Computed values

When TaNb5N6 [P-62m] is calculated with PET-OMat-S (machine-learned potential), the GH is 176.9 GPa, the Young's modulus (Voigt–Reuss–Hill average) is 450.0 GPa, the largest normal-mode wavenumber at the simulation cell's Brillouin-zone center is 643.2 cm⁻¹, the alloy formation enthalpy from the P63/mmc parent compounds NbN and TaN is -4.770 meV per atom, the Poisson's ratio (Voigt–Reuss–Hill average) is 0.272 and the polycrystalline longitudinal elastic wave velocity vl is 7.805 km s⁻¹.